First-principles data

Compound; Symmetry; System; Theory; Result
tetragonal HfMgN2; I41/amd, No. 141; -; r²SCANh; theoretical energy gap 1.8 eV
monoclinic Cd2Ca2P3; C2/m, No. 12; -; DFT-r2SCAN; enthalpy of formation -0.9 eV/atom
Li2CoSiO4; Pmn21; gap: HSE06, wavelength: 589, thickness: 500; r²SCAN+U with independent particles and HSE06's gap; "α at λ = 589 nm 0.00 per μm; theoretical maximum solar cell efficiency for a film 500 nm thick 0.0 %; independent-particle electronic dielectric constant 2.83; Abbe coefficient 51.7"
triclinic Mo7Zr4TeO32; P1, No. 1; (101) surface plane; DFT-r2SCAN; surface energy γ 0.7 J/m^2
orthorhombic V3AsN; Cmcm, No. 63; -; DFT-PBEsol; "ρ_calc 6.94 g/cm^3; formation energy ΔE_cp relative to the most competing phases 25 meV/atom; DOS(E_F) 0.92 per eV per atom"
nine-layer rhombohedral barium ruthenate; -; -; DFT-r2SCAN; "elongation of the Wulff shape 1.28; equilibrium morphology flatness 1; area fraction of the dominant facet family in the Wulff shape 50 %; area-averaged γ of the equilibrium crystal shape (ECS) 0.94 J/m^2; formation energy E_f of 5 nm NPs -1.937 eV/atom; sphericity of the Wulff shape 0.91"
rhombohedral Ag17Pt9Sb; R3m, No. 160; -; DFT-r2SCAN; mean atomic volume 17 Å3/atom
triclinic Mo8CdCa7Ba8F56; P1, No. 1; (011) surface plane; r²SCAN+U; surface energy γ 0.5 J/m^2